Calculated properties

| Crystal | Theory | Remark | Result |
|---|---|---|---|
| amorphous Ta58Y37Hf5 oxide | r2SCAN+rVV10 | a learned potential made the glass; this method failed its lab check; its conductivities tend to be low | k_AF (T = 100 K) 0.399 W/(m K); k_AF (T = 150 K) 0.536 W/(m K); k_AF (T = 200 K) 0.635 W/(m K); k_AF (T = 250 K) 0.706 W/(m K); k_AF (T = 400 K) 0.822 W/(m K); k_AF (T = 500 K) 0.859 W/(m K) |
| amorphous Zn56Sn44 oxide | r2SCAN+rVV10 | a learned potential made the glass; this method failed its lab check; its conductivities tend to be low | k_AF (T = 100 K) 0.452 W/(m K); k_AF (T = 150 K) 0.590 W/(m K); k_AF (T = 200 K) 0.683 W/(m K); k_AF (T = 250 K) 0.747 W/(m K); k_AF (T = 400 K) 0.846 W/(m K); k_AF (T = 500 K) 0.875 W/(m K) |
| a-SiO2-CaO-P2O5-Al2O3 (molar ratio 66.7:20.3:9.6:3.4) | r2SCAN+rVV10 | a learned potential made the glass; this method failed its lab check; its conductivities tend to be low | k_AF (T = 600 K) 0.935 W/(m K) |
| amorphous ZrO2-doped SiO2 (13 mol% ZrO2) | r2SCAN+rVV10 | a learned potential made the glass; the cells have voids; this method failed its lab check; its conductivities tend to be low | k_AF (T = 600 K) 0.998 W/(m K) |
| a-Te29Ge28Se26Si17 | r2SCAN+rVV10 | a learned potential made the glass; this method failed its lab check; its conductivities tend to be low | k_AF (T = 100 K) 0.133 W/(m K); k_AF (T = 150 K) 0.140 W/(m K); k_AF (T = 200 K) 0.143 W/(m K); k_AF (T = 250 K) 0.144 W/(m K); k_AF (T = 400 K) 0.146 W/(m K); k_AF (T = 500 K) 0.147 W/(m K) |
| amorphous Hf51Al49 oxynitride with 12% N | r2SCAN+rVV10 | a learned potential made the glass; this method failed its lab check; its conductivities tend to be low | k_AF (T = 600 K) 1.11 W/(m K) |
| a-La2O3-ZrO2 (molar ratio 70.9:29.1) | r2SCAN+rVV10 | a learned potential made the glass; this method failed its lab check; its conductivities tend to be low | k_AF (T = 600 K) 0.842 W/(m K) |
| a-La2O3-HfO2-Sc2O3 (molar ratio 32.9:57.1:10) | r2SCAN+rVV10 | a learned potential made the glass; this method failed its lab check; its conductivities tend to be low | k_AF (T = 600 K) 0.877 W/(m K) |
| amorphous Si10Te90 | r2SCAN+rVV10 | a learned potential made the glass; this method failed its lab check; its conductivities tend to be low | k_AF (T = 100 K) 0.119 W/(m K); k_AF (T = 150 K) 0.123 W/(m K); k_AF (T = 200 K) 0.124 W/(m K); k_AF (T = 250 K) 0.125 W/(m K); k_AF (T = 400 K) 0.126 W/(m K); k_AF (T = 500 K) 0.126 W/(m K) |
| a-TiO2-Nb2O5-HfO2 (molar ratio 69:14.9:16.1) | r2SCAN+rVV10 | a learned potential made the glass; this method failed its lab check; its conductivities tend to be low | k_AF (T = 600 K) 1.17 W/(m K) |
| amorphous In61Zn30Sn9 oxide | r2SCAN+rVV10 | a learned potential made the glass; this method failed its lab check; its conductivities tend to be low | k_AF (T = 600 K) 0.899 W/(m K) |
| a-Al0.46Ba0.2Mg0.19Si0.15O1.07N0.2 | r2SCAN+rVV10 | a learned potential made the glass; this method failed its lab check; its conductivities tend to be low | k_AF (T = 100 K) 0.370 W/(m K); k_AF (T = 150 K) 0.544 W/(m K); k_AF (T = 200 K) 0.668 W/(m K); k_AF (T = 250 K) 0.756 W/(m K); k_AF (T = 400 K) 0.900 W/(m K); k_AF (T = 500 K) 0.946 W/(m K) |